[GGA-PBE] GaAlMn6C2 in Fm-3m, #225, -1.6% uniaxial strain parallel to [111]: V/N = 11.0 Å3/atom